DFT results

r²SCAN gives an O atom (bonded to 2 In and 1 Ga at 1.83 to 2.13 Å) in amorphous indium-gallium oxide (2:1 In:Ga) (defect-free, melt-quenched sample 6) (remark: such values missed their lab check; a learned potential made the glass) a ¹⁷O C_Q of 4.83 MHz and a quadrupolar asymmetry parameter η_Q of 0.14.